DFT results

crystal	symmetry	theory	remark	energy of mixing ΔE_mix (reference states: Pb2SnSSe2 and Pb2SnSTe2, both in space group Imm2) [meV/atom]
ordered Pb2SnSTe0.5Se1.5	C2, No. 5	r2SCAN+SOC	doubtful: it includes the strain energy of another functional's geometry	6.502